{"formula": "PdAuSn6Sb2", "sg": "C2", "case": "(100) surface, 17.4 Å film", "xc": "MGGAC", "remark": "doubtful: the cells may differ in a second way, such as a distortion that only some of them made, so their differences needn't come from the stated change", "work function [eV]": 4.5}